At the r2SCAN meta-GGA level, the (1 0 0) surface plane of AgBi$_{2}$O$_{10}$TaTe$_{2}$ (P$\bar{1}$) shows a γ$_{surf}$ of 0.41 J/m^2.